{"formula": "wurtzite AlN with 33.3% Mg and 16.7% V on the cation sublattice", "case": "unstressed, disorder represented by a single Al24Mg16V8N48 quasirandom cell", "xc": "hybrid DFT (HSE06)", "longitudinal acoustic velocity along c (open circuit) [km/s]": 8.42}
{"formula": "wurtzite-phase GaN in which 2.08% vacancies on the cation sublattice are compensated by 2.08% vacancies on the nitrogen sublattice", "case": "unstrained Ga47N47 supercell", "xc": "DFT (r2SCAN)", "remark": "not checked against measurements", "longitudinal acoustic velocity along c (open circuit) [km/s]": 7.84}
{"formula": "wurtzite GaN with 8.33% Zn and 8.33% Hf on the cation sublattice", "case": "unstressed, disorder represented by a single Ga40Zn4Hf4N48 quasirandom cell", "xc": "r²SCAN+rVV10", "remark": "not checked against measurements", "longitudinal acoustic velocity along c (open circuit) [km/s]": 7.28}
{"formula": "wurtzite AlN with B on 8.33% of the cation sites", "case": "(0001) film at +3% biaxial strain, one quasi-random Al44B4N48 cell", "xc": "DFT-LDA", "remark": "not checked against measurements", "longitudinal acoustic velocity along c (open circuit) [km/s]": 10.39}
{"formula": "wurtzite Al0.83Sc0.17N doped with 16.7% Y on the cation sites", "case": "unstressed, disorder represented by a single Al32Sc8Y8N48 quasirandom cell", "xc": "DFT (PBEsol)", "longitudinal acoustic velocity along c (open circuit) [km/s]": 8.13}
{"formula": "wurtzite GaN with 25% Be and 25% Sn on the cation sublattice", "case": "unstressed, disorder represented by a single Ga24Be12Sn12N48 quasirandom cell", "xc": "hybrid DFT (HSE06)", "remark": "not checked against measurements", "longitudinal acoustic velocity along c (open circuit) [km/s]": 7.59}
{"formula": "wurtzite AlN with 8.33% Ca and 8.33% Hf on the cation sublattice", "case": "unstressed, disorder represented by a single Al40Ca4Hf4N48 quasirandom cell", "xc": "DFT-LDA", "longitudinal acoustic velocity along c (open circuit) [km/s]": 8.68}
{"formula": "wurtzite Ga0.75Sc0.25N with Y on 4.17% of the cation sites", "case": "stress-free, one quasi-random Ga34Sc12Y2N48 cell", "xc": "DFT (r2SCAN)", "remark": "not checked against measurements", "longitudinal acoustic velocity along c (open circuit) [km/s]": 7.13}
{"formula": "wurtzite AlN with 4.17% Ti on the cation sublattice and 4.17% C on the anion sublattice", "case": "unstressed, disorder represented by a single Al46Ti2C2N46 quasirandom cell", "xc": "DFT-LDA", "longitudinal acoustic velocity along c (open circuit) [km/s]": 10.63}
{"formula": "wurtzite AlN with Gd on 33.3% of the cation sites", "case": "(0001) film at +3% biaxial strain, one quasi-random Al32Gd16N48 cell", "xc": "r²SCAN+rVV10", "remark": "not checked against measurements", "longitudinal acoustic velocity along c (open circuit) [km/s]": 6.84}
{"formula": "wurtzite Al0.75Sc0.25N with 8.33% of the anions replaced by As", "case": "unstressed, disorder represented by a single Al36Sc12N44As4 quasirandom cell", "xc": "DFT (r2SCAN)", "longitudinal acoustic velocity along c (open circuit) [km/s]": 8.96}
{"formula": "wurtzite Al0.75Sc0.25N doped with 2.08% La on the cation sites", "case": "unstressed, disorder represented by a single Al35Sc12LaN48 quasirandom cell", "xc": "r²SCAN+rVV10", "longitudinal acoustic velocity along c (open circuit) [km/s]": 9.19}